Calculated properties

Calculations on cesium hexafluoroscandate in Fm-3m, no. 225 with HSE06 hybrid DFT yield a formation enthalpy of -3.42 eV/atom.